Within r²SCAN+rVV10, V₂MoO₈(010)/Sn₂S₃(101) is found to have a work of separation per unit area of 0.62 J m⁻², a minimum interfacial distance of 2.08 Å and an interface dipole potential step ΔV of 1.57 eV.
Within a dielectric-dependent hybrid+SOC, LaAlO3/BiAlO3 on NdGaO3(001) (remark: this method failed a lab check: barrier for electrons) is found to have a ΔEc (BiAlO₃ relative to LaAlO₃) of -2.035 eV.
Within r²SCAN, TaRh3 on BeTe(001) is found to have an interfacial energy per unit area (γ_int) of 1.07 J m⁻².
Within r²SCAN+rVV10, Ta₂C(101̄0)/AlN(101̄0) is found to have a minimum interfacial distance of 2.00 Å and an interface dipole potential step ΔV of 0.54 eV.